First-principles data

| Formula | Space group | System | Theory | Frequency at 50% cumulative lattice thermal conductivity for 100 nm grains [cm⁻¹] | Frequency at 90% cumulative lattice thermal conductivity for 100 nm grains [cm⁻¹] |
|---|---|---|---|---|---|
| sodium neptunium oxide (Na4NpO5) | No. 87 | at 300 K | DFT-r2SCAN | 72 | 437 |
| K2Ge(IO3)6 | R-3 | at 600 K | DFT-r2SCAN | 42 | 257 |